Simulation summary

| crystal | system | functional | remark | co-adsorption energy of the two reactant molecules (negative if bound) [eV] | relative energy of the separated products (separated reactants = 0) [eV] | reaction energy from separated reactants to separated products at the most favorable site found [eV] | relative energy of the adsorbed product state (separated reactants = 0) [eV] |
|---|---|---|---|---|---|---|---|
| α-quartz SiO2(0001) with 9.7 geminal silanols per nm² | etch step (*O)Si(OH)3 + H2O(g) + H2O(g) → *OH + H2O(g) + Si(OH)4(g) (H2O breaking the last Si-O back bond, with a second H2O as the proton's relay; once the site has reacted with 1 H2O), 1.44 nm² cell | RPBE//r2SCAN+rVV10 | not checked against measurements | -0.47 | 0.23 | -0.14 | -0.50 |